compound  space group  case  method  reciprocal of the direction-averaged inverse hole effective mass [m_e]
SnGeC2  Cm  +1% biaxial strain in the (001) plane, other dimensions held  TASK  0.335